DFT results

Within dielectric-dependent range-separated hybrid r2SCAN, Mo-site Zr in free-standing 2H-MoTe2 single layer is found to have a stable charge state at midgap Fermi level of -1 e, a most positive stable charge state of 1 e and a smallest stable q (signed) of -2 e.
a freestanding 2H-phase WS2 monolayer with one S atom replaced by N under 2% in-plane biaxial compression was studied in dielectric-dependent range-separated hybrid r2SCAN (remark: a charge is only barely stable), where its stable charge state at midgap Fermi level equals -1 e, its most positive stable charge state equals 1 e and its smallest stable q (signed) equals -1 e.
Within rev-vdW-DF2, Zr on W's site beside O on Se's site in free-standing monolayer 2H-WSe2 is found to have a stable charge state at midgap Fermi level of -1 e.
K_ad on free-standing ML h-BN was studied in HSE06 (remark: a further charge may be stable), where its stable charge state at midgap Fermi level equals 1 e, its most positive stable charge state equals 1 e and its smallest stable q (signed) equals 0.00 e.
Within HSE06, Ru on Mo's site in free-standing monolayer 2H-MoSe2 is found to have a stable charge state at midgap Fermi level of 0.00 e, a most positive stable charge state of 1 e and a smallest stable q (signed) of -1 e.
Within r2SCAN+rVV10, interstitial Si inside the layer in free-standing monolayer 2H-MoS2 is found to have a stable charge state at midgap Fermi level of 0.00 e.
substitutional Re on the Hf site in freestanding 1T-HfS2 monolayer was studied in HSE06 (remark: a charge is only barely stable), where its stable charge state at midgap Fermi level equals 0.00 e, its most positive stable charge state equals 1 e and its smallest stable q (signed) equals -1 e.